With DD-RSH-CAM, we obtain for Er on Mo's site in 2H-MoTe2 (space group P63/mmc) (remark: this charge state isn't settled) an Er–Te nearest-neighbour bond length for charge 0 of 2.91 angstrom, an Er displacement from the ideal lattice site, charge state 0 of 0.01 angstrom, an Er–Te nearest-neighbour bond length for charge -1 of 2.91 angstrom, an Er displacement from the ideal lattice site, charge state -1 of 0.05 angstrom, an Er–Te nearest-neighbour bond length for charge -2 of 2.91 angstrom and an Er displacement from the ideal lattice site, charge state -2 of 0.04 angstrom.